First-principles data

## BiAs₂PS₆ (space group Pm, #6)
r2SCAN+D3(BJ) results
remark: doubtful: the cell and its end members may not have kept one structure
mixing energy relative to BiAs₃S₆ and BiP₃S₆ in the P21/m structure: -0.215 meV per atom